S (P212121); r²SCAN+SOC; spin splitting of the valence band: 3 meV; spin splitting Δ_CB: 0.00 meV
Ba2BiNbO6 (R-3); r²SCAN+SOC; spin splitting of the valence band: 0.00 meV; valence-band spin-splitting constant: 0.00 eV Å; spin splitting Δ_CB: 0.00 meV; spin-splitting parameter α of the conduction band: 0.00 eV Å
K₂NaAsO₄ (P2₁/m); r²SCAN+SOC; spin splitting of the valence band: 0.00 meV; valence-band spin-splitting constant: 0.00 eV Å; spin splitting Δ_CB: 0.00 meV; spin-splitting parameter α of the conduction band: 0.00 eV Å
SrCeF6 (Fm-3m); r²SCAN+SOC; spin splitting of the valence band: 0.00 meV; valence-band spin-splitting constant: 0.00 eV Å; spin splitting Δ_CB: 0.00 meV; spin-splitting parameter α of the conduction band: 0.00 eV Å
Ag2Mo2O5(SeO3)2 (C2/c); r²SCAN+SOC; spin splitting of the valence band: 0.00 meV; valence-band spin-splitting constant: 0.00 eV Å; spin splitting Δ_CB: 0.00 meV; spin-splitting parameter α of the conduction band: 0.00 eV Å
Ba₃In₂WO₉ (barium indium tungsten oxide) (Immm); r²SCAN+SOC; spin splitting of the valence band: 0.00 meV; valence-band spin-splitting constant: 0.00 eV Å; spin splitting Δ_CB: 0.00 meV; spin-splitting parameter α of the conduction band: 0.00 eV Å
Na₂Ga₂Te₃ (sodium gallium telluride) (C2/m); r²SCAN+SOC; spin splitting of the valence band: 0.00 meV; valence-band spin-splitting constant: 0.00 eV Å; spin splitting Δ_CB: 0.00 meV; spin-splitting parameter α of the conduction band: 0.00 eV Å
Ba₆N₃HBr₂ (P-3m1); r²SCAN+SOC; spin splitting of the valence band: 0.00 meV; valence-band spin-splitting constant: 0.00 eV Å; spin splitting Δ_CB: 0.00 meV; spin-splitting parameter α of the conduction band: 0.00 eV Å
Ca₁₁Al₁₄O₃₂ (calcium aluminum oxide) (C2); r²SCAN+SOC; spin splitting of the valence band: 0.00 meV; spin splitting Δ_CB: 0.00 meV
In5GaCl8 (F-43m); r²SCAN+SOC; spin splitting of the valence band: 10 meV; spin splitting Δ_CB: 0.00 meV
PbInI₂Cl (Cmcm); r²SCAN+SOC; spin splitting of the valence band: 0.00 meV; valence-band spin-splitting constant: 0.00 eV Å; spin splitting Δ_CB: 0.00 meV; spin-splitting parameter α of the conduction band: 0.00 eV Å
C20H28S4 (P-1); r²SCAN+SOC; spin splitting of the valence band: 0.00 meV; valence-band spin-splitting constant: 0.00 eV Å; spin splitting Δ_CB: 0.00 meV; spin-splitting parameter α of the conduction band: 0.00 eV Å